Calculated properties

SOGGA run on LaRh2GaGe (I4mm), Sn substituting for Ga, 1 in 5 (remark: doubtful: it includes the strain energy of another functional's geometry) finished: substitutional energy = 0.3 eV
r²SCAN run on CuTa₂O₆(100) slab (P-1, triclinic), 14.6 Å thin film (remark: not the ground state) finished: E_vac − E_CBM = 5.0 eV
r²SCAN run on VCr₂(010) slab (Cmcm, orthorhombic), 6.1 Å thin film finished: workfunction = 5.0 eV
GGA-PBEsol run on NbMo₈(110) slab (I4/mmm, tetragonal), 6.7 Å thin film finished: workfunction = 4.8 eV
GGA-PBEsol run on Rh8Cu (I4/mmm), (100) surface, 8.0 Å film finished: surface energy σ = 2.8 J/m^2
GGA-PBEsol run on Ti₂Nb₅Mo(100) slab (I4/mmm, tetragonal), 6.8 Å thin film finished: mean density of states in a window of roughly ±0.2 eV centred on E_F = 1.361 states/eV per atom
GGA-PBEsol run on RuCo2CuAl4 (C2/m), Ni substituting for Co, 1 in 8 finished: substitutional energy = 0.0 eV
r²SCAN run on RbLiCrO4 (P63), F substituting for O (5-fold site), 1 in 24 (remark: doubtful) finished: substitutional energy = -0.5 eV
AK13 run on GaAl₃P₃As (Pm, monoclinic), neutral aluminum on the phosphorus site (next to 3 Al and 1 Ga), 32-atom supercell finished: highest spin moment of any atom = 0.208 μB
r²SCAN run on NbNiSn (P6₃/mmc, hexagonal), zinc replacing tin, 1/12 substitution finished: unit cell dimension a = 4.380 Å, length of lattice vector c = 5.823 Å, average distance from the dopant site to its 3 nearest neighbors = 2.468 Å, ΔV/V (per-atom volumes) = -1.045 %
GGA-PBEsol run on Ag₅SnSe₆(010) slab (C2/m, monoclinic), 5.8 Å thin film finished: calculated energy gap = 0.0 eV
r²SCAN run on Bi₃AsSe₂ (C2/c, monoclinic) finished: mean density of states in a window of roughly ±0.4 eV centred on E_F = 0.543 states/eV per atom
MS2 run on Ga₂Al₄P₃As₃ (Pm, monoclinic), neutral aluminum-site vacancy (site 2 of 4), 24-atom cell, chemical potentials of the pure elements (remark: doubtful: it includes the strain energy of another functional's geometry) finished: formation energy E_f = 4.6 eV
GGA-PBEsol run on Cd₂HgZn₂Se₅(11-20) slab (R3m, rhombohedral), 8.3 Å thin film finished: surface energy σ = 0.3 J/m^2
GGA-PBEsol run on Cd₂HgS₂Se (Imm2, orthorhombic), arsenic replacing selenium, 1/5 substitution finished: substitutional energy = 1.7 eV
HSE06 run on La₂FeZnC (P4/mmm, tetragonal), gallium replacing zinc, 1/6 substitution (remark: doubtful: the cells may be in different spin or electronic states, so their differences needn't come from the stated change) finished: mean density of states in a window of roughly ±0.4 eV centred on E_F = 0.529 states/eV per atom, spin polarisation of the electronic states near the Fermi level = 9.83 %, total spin magnetic moment of the cell = 10.89 μB, highest spin moment of any atom = 2.501 μB
rVV10 run on ZrMoSe3Te (P3m1), Cl substituting for Se (site 2 of 3), 1 in 12 finished: substitutional energy = 0.2 eV
HSEsol run on MnPt₃O₈ (R-3m, rhombohedral), 2D form, 2-layer-thick film (remark: not the ground state) finished: E_vac − E_CBM = 5.9 eV
r2SCAN+D3(BJ) run on Ti₃Pd₄In₂(10-10) slab (P-3m1, trigonal), 7.7 Å thin film finished: surface energy σ = 1.9 J/m^2
GGA-PBEsol run on Co₂In₃(0001) slab (P-3m1, trigonal), 10.5 Å thin film finished: mean density of states in a window of roughly ±0.2 eV centred on E_F = 0.934 states/eV per atom, spin polarisation of the electronic states near the Fermi level = -14.51 %, highest spin moment of any atom = 0.383 μB
r²SCAN run on YScInN₃ (P4/nmm, tetragonal) finished: reciprocal of the direction-averaged inverse hole effective mass = 0.410 m0
GGA-PBEsol run on Hf2Zn3Ga (Fmmm) finished: mean density of states in a window of roughly ±0.4 eV centred on E_F = 0.448 states/eV per atom
r²SCAN run on BaSrNCl(11-20) slab (R3m, rhombohedral), 11.8 Å thin film finished: E_vac − E_CBM = 1.1 eV
MACE-MPA-0 (machine-learned potential) run on ScZnIn (P63mc), (11-20) surface, 8.9 Å film finished: surface energy σ = 1.0 J/m^2